Task: estimate the PBEsol result for lead substituting for bismuth (Pb$_\text{Bi}$) (site 2 of 2) in a sheet of Bi$_{2}$ScSbTe$_{6}$ (1/4 substitution).
Answer: unit cell dimension a 4.221 Å, b 7.430 Å, separation of the outermost nuclei along the surface normal 7.349 Å, average distance from the dopant site to its 6 nearest neighbors 3.182 Å and per-atom area change ΔA/A$_{0}$ -0.333 %

Task: estimate the PBEsol result for the (010) surface of Ga3Al2P4As (Cm) (7.8 Å film).
Answer: electron affinity 4.30 eV

Task: estimate the PBE result for nitrogen substituting for oxygen (N$_\text{O}$) (site 6 of 6) in ordered Hf$_{0.25}$Zr$_{0.75}$O$_{2}$ (Pmm2) (1/16 substitution).
Answer: net spin magnetisation per cell 1 Bohr magnetons and maximum spin magnetic moment on a single atom 0.518 Bohr magnetons

Q: What does LDA give for Pb substituting for Sn (6-fold site) in Zr10Sn7 (P-31m) (1 in 14)?
A: The N(E) within ~0.4 eV of E$_{F}$ is 0.661 states/eV per atom.

Q: What does r2SCAN give for a lanthanum substitutional (La$_\text{Pa}$) in Pa (Fm-3m) (1/27 substitution)?
A: The unit cell dimension a is 4.660 Å, the average distance from the dopant site to its 12 nearest neighbors is 3.306 Å and the atomic volume change ΔΩ/Ω$_{0}$ is 0.580 %.

Task: estimate the PBEsol result for the (100) face of GaTiSb (Fdd2) (5.3 Å slab).
Answer: avg. NN distance r$_{NN}$ 2.596 Å, z$_{max}$ − z$_{min}$ of the slab's atomic positions 3.606 Å and shortest interatomic distance 2.575 Å

Task: estimate the PET-MAD-S 1.6 (machine-learned potential) result for K3MgCd2F9 (P-3m1).
Answer: V/N 15.2 A^3/atom

Task: estimate the r²SCAN+D3(BJ) result for Mo$_{2}$ZrHfS$_{8}$ (Pm).
Answer: average distance between Zr and its 6 nearest neighbours 2.525 Å and average distance between Hf and its 6 nearest neighbours 2.506 Å

Task: estimate the r2SCAN result for a neutral vacant ytterbium site (Va$_\text{Yb}$) in YbC$_{6}$ (P6$_{3}$/mmc) (56-atom cell, C-rich growth conditions) (remark: doubtful).
Answer: ΔE$_{f}$ -0.29 eV

Task: estimate the r2SCAN result for a neutral vacant zinc site (Va$_\text{Zn}$) (next to 1 S and 3 Se) in ordered ZnS$_{0.5}$Se$_{0.5}$ (R3m) (28-atom supercell, referenced to the pure elements).
Answer: ΔE$_{f}$ 3.84 eV

Task: estimate the SevenNet-0+D3(BJ) (machine-learned potential) result for CsRbGa2S4 (C2).
Answer: compression modulus 18 GPa

Task: estimate the optB88-vdW result for a 2D sheet of MoO$_{2}$.
Answer: computed electronic band gap 0.91 eV

Task: estimate the PBEsol result for the (110) surface of Pb2TeS (P4/mmm) (9.4 Å film).
Answer: avg. NN distance r$_{NN}$ 2.946 Å, z$_{max}$ − z$_{min}$ of the slab's atomic positions 6.402 Å and shortest interatomic distance 2.776 Å

In experiments on Bi2Te3 (R-3m), the electron affinity is 5.2 eV.
Q: What does HSEsol give for a 2D sheet of Bi$_{2}$Te$_{3}$ (R-3m) (2-layer-thick film)?
A: The electron affinity is 4.52 eV.

Task: estimate the PBEsol result for Ti$_{2}$CN (R-3m).
Answer: N(E) within ~0.2 eV of E$_{F}$ 0.321 states/eV per atom and mean magnitude of the group velocity on the Fermi surface 6.170 10⁵ m/s

Q: What does PBE give for Al$_{2}$In$_{3}$AsP$_{4}$ (Cm)?
A: The average distance between As and its 4 nearest neighbours is 2.537 Å and the average distance between P and its 4 nearest neighbours is 2.517 Å.

Q: What does HSE06@PBE give for a 2D sheet of Sn$_{6}$ZnMgO$_{8}$ (remark: doubtful)?
A: The E$_{vac}$ − E$_{VBM}$ is 6.05 eV.

Q: What does PBEsol give for sulfur substituting for nitrogen (S$_\text{N}$) in LiH$_{2}$N (C2) (1/8 substitution)?
A: The computed width of the largest electronic gap close to E$_{F}$ is 0.933 eV and the computed energy of the lowest unoccupied state relative to the highest occupied state is 0.645 eV.

Q: What does r²SCAN+D3(BJ) give for a neutral vacant chlorine site (Va$_\text{Cl}$) (next to 1 Cd and 2 Zn) in ordered Zn$_{0.75}$Cd$_{0.25}$Cl$_{2}$ (R-3m) (24-atom supercell)?
A: The mean outward NN displacement Δr around the defect is -0.123 Å and the largest displacement of a host atom is 1.179 Å.

As measured, Si0.5Ge0.5 (alloy, amorphous) has an optical gap of 1.45 eV (film, hydrogenated a-Si,Ge:H, about 50 at.% Ge, glow discharge, Tauc plot).
Q: What does GLLB-SC give for the (110) surface of zinc-blende SiGe (F-43m) (15.8 Å film, hydrogen-capped)?
A: The computed electronic band gap is 1.45 eV.

Q: What does PBEsol give for a neutral Fe interstitial in Fe (Fm-3m) (27-atom cell) (remark: doubtful: the cells may be in different spin or electronic states, so their differences needn't come from the stated change)?
A: The N(E) within ~0.4 eV of E$_{F}$ is 1.348 states/eV per atom, the spin polarisation of the electronic states near the Fermi level is -4.91 %, the net spin magnetisation per cell is 4.428 Bohr magnetons and the maximum spin magnetic moment on a single atom is 1.809 Bohr magnetons.

Task: estimate the PBE+D3(BJ) result for a neutral vacant selenium site (Va$_\text{Se}$) (site 1 of 2) in 3R-GaSe (28-atom cell, Ga-rich growth conditions).
Answer: ΔE$_{f}$ 1.63 eV

Q: What does HSE06@PBE give for the (001) face of WZnO$_{4}$ (P2/c) (10.0 Å slab)?
A: The computed electronic band gap is 5.07 eV.

Q: What does GFN1-xTB (tight binding) give for a neutral Ge vacancy (site 2 of 5) in SnGe5Si2 (R3m) (32-atom cell)?
A: The N(E) within ~0.4 eV of E$_{F}$ is 0.290 states/eV per atom.